First-principles data

Q: What does r2SCAN give for Ti3Au4Al2 in P-3m1 (remark: metallic, and in good metals electrons carry most of the heat)?
A: The Pugh's ratio B/G is 4.70, the longitudinal sound velocity is 4.12 km s⁻¹, the shear sound velocity is 1.68 km s⁻¹, the average sound speed v_avg is 1.90 km s⁻¹, the Debye temperature is 221 K and the minimum lattice thermal conductivity κ_min is 0.64 W m⁻¹ K⁻¹.

Q: What does r2SCAN give for CaMg2PtAl3Ge2 in Amm2?
A: The bulk elastic modulus is 84 GPa.

Q: What does r2SCAN+rVV10 give for vacancy-ordered double perovskite Cs2TiI6?
A: The dE_g/dP is -71.8 meV/GPa, the theoretical change in band gap per unit volumetric strain is 1.02 eV, the theoretical derivative of the smallest direct gap with respect to ln V is 0.91 eV and the hydrostatic bulk modulus is 14.1 GPa.

Task: estimate the r2SCAN result for Sc2MgZr in R3m.
Answer: average QTAIM charge of Sc 0.75 e, average QTAIM charge of Mg -0.40 e and average QTAIM charge of Zr -1.10 e